formula  space group  system  functional  remark  result
reaction cyclo[CH(SiCl2)CHCHCHCH]* → cyclo[CH(SiCl)CHCHCHCH]* + Cl* on Mo/Si-terminated tetragonal MoSi2(110)  -  -  harmonic transition-state theory on RPBE//rev-vdW-DF2  -  log₁₀ of the forward rate constant kf (s⁻¹) at 200 °C 12.0; log₁₀ of the forward rate constant kf (s⁻¹) at 300 °C 12.1; log₁₀ of the forward rate constant kf (s⁻¹) at 400 °C 12.2; log10 kb (s⁻¹ per site, unit coverages) at 300 °C 10.8
oxygen interstitial defect in a-Ga-Zn-O, Ga/Zn = 1/1  -  site whose relaxed q = 0 state is a peroxy group, bonds in Å: first O to Ga 1.93 and Zn 2.02, second O to Zn 1.96 and 1.96  HSE06 hybrid DFT  a learned potential made the glass; not checked against measurements, and a related check on crystals missed; the RPA puts such levels lower in energy; one site in one model; may include the glass's own relaxation  (2-/0) transition level below the conduction band 1.43 eV
HfO2 in the tetragonal P42/nmc phase with 12.5% scandium and 6.25% tungsten substitution on the cation sublattice  -  stress-free, Hf26Sc4W2O64 SQS supercell, one configuration  DFT (PBEsol)  the same calculation in r2SCAN+rVV10 missed its lab check; the tetragonal cell is distorted, and is tetragonal only on average  energy relative to the polar o-phase (Pca2_1) 26.6 meV per formula unit
hydrogenated amorphous silicon carbon nitride (SiCN:H) with 21 at.% H (model composition Si46N32C26H28)  -  reaction Si-N + H2 → Si-H + H-N of one molecule with one Si-N bond, one 1.94 Å bond picked for low TS energy and forming Si–N–Si angles of 103° and 144°, with 2 N and 2 C on the attacked Si and 3 Si on the leaving N  r2SCAN+rVV10  this method missed its lab check on reaction energies; the glass is a bond-switching model; this glass's gap and easiest reactions may be those of defects  energy change on reaction, starting from the free gas and the gas-free glass (negative when favoured) -0.62 eV
amorphous In-Zn oxide (In:Zn = 1:3)  -  O atom (bonded to 1 In and 3 Zn at 1.93 to 2.19 Å), defect-free, quenched sample 6  r2SCAN with semicore states  such values missed their lab check; a learned potential made the glass  ¹⁷O quadrupolar coupling constant C_Q 2.91 MHz
Bi-doped GaN (P63mc, 2.78% of N sites substituted, 1.2×10²¹ cm⁻³)  -  periodic neutral impurities, r2SCAN lattice of the undoped host, spin-orbit coupling neglected  r2SCAN meta-GGA  not checked against measurements  calculated Bi p gap-level centroid, E − E_VBM 1.06 eV; calculated minimum energy of the Bi p in-gap band above the VBM 0.64 eV; calculated top of the in-gap Bi p band, measured from the valence band maximum 1.55 eV; degree of filling of the bismuth p level in the forbidden gap 100 %; Bi character of the Bi p-like in-gap state 33 %
tetragonal TiAl (titanium aluminide)  P4/mmm  free-standing [110] nanowire (d = 1.71 nm), four-atom-cell indices, 40 atoms/period as Al20Ti20, 300 K, current along the axis  RPBE on rescaled r2SCAN geometries  not checked against measurements  Sharvin conductance 14.8 G₀; G_ballistic/A 0.490 ×10¹⁵ S/m²; ballistic G/A as a fraction of the bulk value 0.582; σ/σ_bulk in the constant relaxation time approximation with τ = τ_bulk 0.330; percentage of ballistic conductance carried by majority-spin electrons 46 %
amorphous indium gallium oxide with an atomic In:Ga ratio of 2:1  -  O atom (bonded to 3 In and 1 Ga; 2.75 Å from the defect) at an O vacancy (charge +2; the missing O was bonded to 2 In and 1 Ga; nearest metals Ga at 2.0 Å, In at 2.3 Å, In at 2.5 Å, Ga at 2.7 Å and In at 3.0 Å)  r2SCAN meta-GGA  not checked against measurements; a learned potential made the glass; without the cell's charged background, about 0.2 eV higher per unit of positive charge; with the core hole its sign may differ  initial-state ΔBE(O 1s) vs. the O mean in the defect-free film 0.46 eV; initial-state ΔBE(O 1s) vs. the same atom without the defect 0.28 eV